| compound | space group | theory | longitudinal wave speed c_L in a polycrystal [km s⁻¹] | v_t (polycrystal) [km s⁻¹] | θ_D^el [K] |
|---|---|---|---|---|---|
| LiCuGa₂Te₄ | No. 82 | DFT-LDA | 3.631 | 1.903 | 211.7 |